{"formula": "Tl2MnSnCl6", "sg": "R-3, No. 148", "case": "(11-20)-oriented surface, film thickness 11.1 Å", "xc": "PBEsol", "remark": "not the ground state", "ionization energy [eV]": 5.3}
{"formula": "BaAgBiTe3", "sg": "P2_1/m, No. 11", "case": "(010)-oriented surface, film thickness 4.5 Å", "xc": "r²SCAN+rVV10", "ionization energy [eV]": 4.9}